When the (110) diamond cubic Si surface (H-terminated 7.7 Å slab) is calculated with DFT-HSE06, the calculated smallest direct gap is 1.889 eV. Experimentally, bulk Si (Fd-3m) has a smallest direct gap of 3.4 eV (298 K, at Γ). We ran DFT-PBE on Al3PAs2 (Cm) and found that its lattice constant a is 17.42 Å, its lattice constant b is 4.004 Å and its lattice constant c is 8.010 Å. We ran PBE+D3(BJ) on monoclinic HfSnS3Se (Cm) (remark: doubtful) and found that its density of states within about 0.2 eV of the Fermi level is 0.099 states/eV per atom. We ran PET-OMat-S (machine-learned potential) on the (11-20) trigonal HfTiVN3 surface (P3m1) (4.6 Å thick layer) and found that its surface energy is 2.46 J/m². We ran DFT-PBE on a neutral Si vacancy in Ti2SiGe (Pmmm) (32-atom cell) and found that its mean outward shift of the defect site's first shell of neighbours is -0.021 Å and its largest shift of a host atom is 0.125 Å. We ran DFT-PBEsol on orthorhombic HfTiSi4 (Amm2) and found that its density of states within about 0.2 eV of the Fermi level is 0.232 states/eV per atom. When the neutral O self-interstitial in rutile SnO2 (P4_2/mnm) (+3% biaxial (001) strain, 24-atom supercell, O-rich conditions) is calculated with DFT-PBEsol (remark: doubtful: it includes the strain energy of another functional's geometry), the defect formation energy is 1.90 eV. When the (010) orthorhombic Mg2CdZnO4 surface (Amm2) (12.0 Å thick layer) is calculated with DFT-PBE, the calculated band gap is 1.05 eV. When an isolated sheet of rhombohedral GeBi2Te4 (R3m) (1 ML) is calculated with rVV10, the cleavage energy is 0.47 J/m². When N on the C site (site 2 of 2) in 4H-SiC (on 1 of 16 sublattice sites) is calculated with DFT-PBEsol (remark: doubtful), the net spin moment of the cell is 0.182 μB and the largest spin moment on one atom is 0.011 μB. We ran PET-OMat-S (machine-learned potential) on the (10-10) wurtzite InAs surface (P6_3mc) (14.9 Å thick layer) and found that its surface energy is 0.39 J/m². In the lab, InAs (F-43m) shows a surface energy of 0.43 J/m² (single crystal, (110) face, indentation). We ran revPBE+D3(BJ) on the (110) orthorhombic AuCuCd2Pb2 surface (F222) (4.8 Å thick layer) (remark: doubtful: it includes the strain energy of another functional's geometry) and found that its surface energy is 1.07 J/m².